{"formula": "otherwise H-terminated Si(001)-2×1", "case": "band of the wag of BH2 bonded to two Si (one mode per cell) at the reacting site after the step B2H6(g) → BH3* + BH3(g) (at the two atoms of one dimer (bare Si and bare Si)), 2.4 nm² cell", "xc": "rev-vdW-DF2", "remark": "not checked against measurements; the product may have lower forms", "IR intensity per cell from the dynamic dipole normal to the surface [km/mol]": 1.9}